DFT results

[DFT-LDA] AlGa₂BN₄ (Pm): directionally averaged hole effective mass (harmonic mean) = 0.622 m₀
[GGA-PBE] Al₂Cd₃Pd₃ (Pmm2): lattice constant a = 4.433 Å, unit-cell edge length b = 5.927 Å, lattice parameter c = 5.258 Å, mass density = 8.541 g/cm^3, mean nearest-neighbour (NN) spacing = 2.788 Å
[GGA-PBE] pyrite-type PdAs₂: N(E) within ~0.4 eV of E_F = 0.287 states/eV per atom
[GLLB-SC] MoO₃, isolated sheet, +1.5% in-plane biaxial strain: electron effective mass m* = 0.81 m₀
[Stillinger-Weber (force field)] Cd3ZnSe4 (P21): min. optical phonon freq. at Γ (imag. as negative) = 74.86 cm^-1
[rev-vdW-DF2] Mo₂STe₃ (Imm2), under biaxial strain of +1% in the (010) plane: computed minimum direct band gap = 0.636 eV
[PET-OMat-S (machine-learned potential)] CaHfCd6 (P4/mmm), -1.6% uniaxial strain along [100]: mean atomic volume = 23.0 Å3/atom
[MACE-MPA-0 (machine-learned potential)] NbSeTe, isolated sheet, +1% in-plane biaxial strain: ΔE vs. the undeformed cell = 2.168 meV per atom, avg. in-plane σ_2D (tension > 0) = 0.935 N/m